formula  symmetry  system  theory  remark  result
RbKHgO2  I4mm  +2.4% uniaxial strain along [001], other dimensions held  PBE  -  energy difference ΔE with respect to the unstrained lattice 2.638 meV per atom; σ_uniaxial (tensile > 0) 1.520 GPa
Sn2Ge3Si3  Cm  -1.2% uniaxial strain along [100]  PET-MAD-S 1.6 (machine-learned potential)  -  energy difference ΔE with respect to the unstrained lattice 1.211 meV per atom; σ_uniaxial (tensile > 0) -1.331 GPa
gallium(III) antimonide (GaSb)  -  ε = +3% along [001], all other strain components zero  PBEsol  -  energy difference ΔE with respect to the unstrained lattice 5.714 meV per atom; σ_uniaxial (tensile > 0) 2.291 GPa
monoclinic ordered Sc0.5Ga0.5N  No. 12  biaxially strained by +3% in the (001) plane  PBE  -  energy difference ΔE with respect to the unstrained lattice 18.14 meV per atom; mean in-plane stress σ_∥ (positive = tensile) 8.661 GPa
rutile tin(IV) oxide  -  biaxially strained by -1.6% in the (001) plane  MACE-MPA-0 (machine-learned potential)  -  energy difference ΔE with respect to the unstrained lattice 5.420 meV per atom; mean in-plane stress σ_∥ (positive = tensile) -4.416 GPa
trigonal MgZn5O6 (magnesium zinc oxide)  No. 157  biaxially strained by +2% in the (10-10) plane  rigid-ion Morse (force field)  -  energy difference ΔE with respect to the unstrained lattice 4.768 meV per atom; mean in-plane stress σ_∥ (positive = tensile) 3.404 GPa
hexagonal ordered W0.5Mo0.5S2  No. 187  (0001) biaxial strain, ε_∥ = +3%, ε_⊥ = 0  GFN1-xTB (tight binding)  doubtful: it relaxed to a cell whose proportions differ from the given one's by over 8%  energy difference ΔE with respect to the unstrained lattice 20.04 meV per atom; mean in-plane stress σ_∥ (positive = tensile) 5.848 GPa
orthorhombic Ba2YInSe5 (barium yttrium indium selenide)  No. 36  (001) biaxial strain, ε_∥ = +4.5%, ε_⊥ = 0  PET-OMat-S (machine-learned potential)  -  energy difference ΔE with respect to the unstrained lattice 27.18 meV per atom; mean in-plane stress σ_∥ (positive = tensile) 2.788 GPa
CuAu-type LiBi  -  +2.4% uniaxial strain parallel to [100]  LDA  doubtful: the k-mesh, or the interpolation on it, may be too coarse  energy difference ΔE with respect to the unstrained lattice -0.228 meV per atom; σ_uniaxial (tensile > 0) 0.419 GPa
orthorhombic Y3Sc4GaN8 (yttrium scandium gallium nitride)  No. 47  -2% uniaxial strain parallel to [100]  PBEsol  -  energy difference ΔE with respect to the unstrained lattice 5.209 meV per atom; σ_uniaxial (tensile > 0) -6.893 GPa
SnSi5Ge6  Cm  +1% uniaxial strain along [010]  PBEsol  -  energy difference ΔE with respect to the unstrained lattice 0.876 meV per atom; σ_uniaxial (tensile > 0) 1.275 GPa
orthorhombic Ga7P6As  No. 44  +1% uniaxial strain parallel to [100]  GFN1-xTB (tight binding)  -  energy difference ΔE with respect to the unstrained lattice 0.690 meV per atom; σ_uniaxial (tensile > 0) 0.971 GPa